barium oxide (No. 194), (10-10) face, 11.7 Å film by vdW-DF2 (remark: doubtful: it includes the strain energy of another functional's geometry) => γ_surf 0.50 J m-2
Cs2Pd3S4 (Fmmm), (110) surface, 8.1 Å film by r²SCAN+rVV10+SOC (remark: doubtful: it includes the strain energy of another functional's geometry) => γ_surf 0.96 J m-2
NaMoF6 (No. 225), (0 0 1) face, 4.2 Å film by SOGGA (remark: doubtful: it includes the strain energy of another functional's geometry) => γ_surf 0.08 J m-2
LaCoGe2 (No. 63), (0 0 1) face, 8.4 Å film by r2SCAN => γ_surf 1.21 J m-2
Na3Tl2Br5 (C2/m), (100) surface, 6.3 Å film by PBEsol => γ_surf 0.24 J m-2
Sc2Pt4AlSi (No. 38), (0 1 0) face, 8.8 Å film by r2SCAN => γ_surf 1.86 J m-2
CoPt2Cu (No. 123), (1 1 0) face, 7.6 Å film by r2SCAN => γ_surf 2.09 J m-2
Pt2Cu (No. 63), (0 0 1) face, 7.7 Å film by PET-OMat-S (machine-learned potential) => γ_surf 1.88 J m-2
InGa4PAs4 (No. 44), (0 1 0) face, 8.1 Å film by PBEsol+D3(BJ) (remark: doubtful: it includes the strain energy of another functional's geometry) => γ_surf 0.95 J m-2
LuCuO3 (No. 62), (1 0 0) face, 6.1 Å film by r2SCAN => γ_surf 1.20 J m-2
Au4In2Sb (R-3m), (10-11) surface, 9.3 Å film by PBEsol (remark: doubtful: the cells may differ in a second way, such as a distortion that only some of them made, so their differences needn't come from the stated change) => γ_surf 0.54 J m-2
Zr3C2N (No. 164), (10-10) face, 8.5 Å film by r²SCAN+SOC => γ_surf 3.81 J m-2
Rh2InSn (No. 139), (1 0 0) face, 8.7 Å film by SCAN+rVV10 => γ_surf 1.14 J m-2
radium telluride (No. 225), (1 1 0) face, 12.6 Å film by HSE06 => γ_surf 0.50 J m-2
HfVO4 (P21/c), (001) surface, 4.9 Å film by r2SCAN => γ_surf 1.21 J m-2
Y2AgSe (No. 63), (0 0 1) face, 4.1 Å film by PBEsol => γ_surf 1.13 J m-2